First-principles data

Co3RhSi2 in Pmn21 by DFT (r2SCAN) => maximum local magnetic moment 1.58 μ_B, saturation magnetization 0.55 T, absolute value of the spin polarization at EF 55 %, energy change from FM to the most stable non-FM ordering 9 meV per magnetic atom
MgCo3Zn2 in P3m1 by DFT (r2SCAN) => average volume per atom 13.3 A^3/atom
Pb2Ni2O7 in Fd-3m by DFT (r2SCAN) => net magnetization 0.18 μB/atom
SrAl2ZrO6 in P-1 by DFT (r2SCAN) => computed band gap 5.43 eV